At the r²SCAN+rVV10 level, MeOH adsorbed on amorphous Ta2O5 with 4.7 OH per nm² (coverage 0.79 per nm², intact) (remark: one small patch, and a learned potential made the glass; the surface is metastable, as it has a lower form) shows a shortest bond from adsorbate O to surface Ta of 2.32 Å, a largest change in C-O bond length on adsorption of 0.026 Å, a largest change in C-H bond length on adsorption of -0.009 Å and a largest change in O-H bond length on adsorption of 0.005 Å.